Hf4SiGe3O16 [P-43m]; r2SCAN0 (remark: doubtful: it includes the strain energy of another functional's geometry); energy of mixing from HfSiO4 and HfGeO4 in the F-43m structure: 1.313 meV/atom
Hf4Si3GeO16 [P-43m, cubic]; DFT (PBE); energy of mixing from HfSiO4 and HfGeO4 in the F-43m structure: 1.821 meV/atom